Simulation summary

PBEsol run on Ru5Ni3Ge2Si2 [Pm] finished: average nearest-neighbor distance around Ni (CN = 13) = 2.662 Å, average nearest-neighbor distance around Ru (CN = 13) = 2.673 Å
BLYP run on silver (Ag) (remark: doubtful) finished: N(E) within ~0.4 eV of E_F = 0.299 states/eV per atom
HSE06@PBE run on tetragonal zinc fluoride, (001)-oriented surface, film thickness 4.7 Å finished: calculated energy band gap = 6.25 eV; vs measured: bulk ZnF2 (P42/mnm): band gap 7.0 eV
PBE run on GeSi2N4 [P21/m], neutral interstitial Cu atom, periodic cell with 28 atoms (remark: doubtful: the moment doesn't fit the electron count, so bands are partly filled on this k-mesh) finished: net spin magnetization integrated over the cell = 0.541 μB, maximum site-projected spin moment = 0.148 μB